Simulation summary

Formula	Symmetry	System	Functional	Cell volume per atom [Å3/atom]
TaRhCo2	No. 123	(100) biaxial strain, ε = -3%	PET-OMat-S (machine-learned potential)	12.6